DFT results

HSE06 run on β-ferrous sulphate, neutral Li in an interstitial position, calculated in a cell of 48 atoms finished: calculated widest gap near the Fermi level = 2.020 eV, calculated gap between filled and empty levels = 0.102 eV, net spin moment of the cell = 31 μB, largest spin moment on one atom = 3.555 μB
HSE06+D3(BJ) run on silver tricyanomethanide (AgC4N3) in Cm, monoclinic, Mg at the Ag position, 1 of 4 replaced finished: calculated widest gap near the Fermi level = 3.000 eV, calculated gap between filled and empty levels = 0.000 eV
TPSSh run on BiAuCs2 in Cmcm, orthorhombic, neutral Bi vacancy, calculated in a cell of 32 atoms finished: calculated widest gap near the Fermi level = 0.940 eV, largest spin moment on one atom = 0.028 μB
PBE0 run on NiCoCuO4 in Imma, orthorhombic (remark: doubtful: a missing or small moment may come from starting with too little spin, or none) finished: calculated widest gap near the Fermi level = 1.415 eV, calculated gap between filled and empty levels = 1.415 eV
DD-r²SCANH run on TiLiNO in Pmmn, orthorhombic, neutral Li-on-Ti antisite defect, calculated in a cell of 32 atoms (remark: doubtful: a missing or small moment may come from starting with too little spin, or none) finished: calculated widest gap near the Fermi level = 1.961 eV, net spin moment of the cell = 0.000 μB, largest spin moment on one atom = 0.000 μB
HISS run on MnTl2SiSe4 in I-42m, tetragonal (remark: not the ground state) finished: calculated widest gap near the Fermi level = 1.192 eV, calculated gap between filled and empty levels = 1.192 eV, largest spin moment on one atom = 4.593 μB
r2SCAN run on Na5HCl4 in I4/mmm, tetragonal, neutral F in an interstitial position, calculated in a cell of 30 atoms (remark: doubtful) finished: calculated widest gap near the Fermi level = 4.952 eV
vdW-DF2 run on GaBAs2 in I-42d, neutral As vacancy, 64-atom cell finished: calculated widest gap near the Fermi level = 0.830 eV, calculated gap between filled and empty levels = 0.000 eV